Mg4Cu2In3 (C2/m, #12) by r²SCAN -> (ρλ)_max (worst transport axis) 17.4 ×10⁻¹⁶ Ω m²